DFT results

| compound | case | theory | perpendicular height of carbon measured from the outermost atoms of the clean surface [angstrom] | nearest-neighbor C–Al distance [angstrom] | Bader charge on C [e] |
|---|---|---|---|---|---|
| the transition state for diffusion of C into the Al-terminated Al3Ta(110) surface | 1.4 C atoms/nm², between its most stable site on the surface and that up to 2.15 Å deep | rev-vdW-DF2 | -1.78 | 1.90 | -2.72 |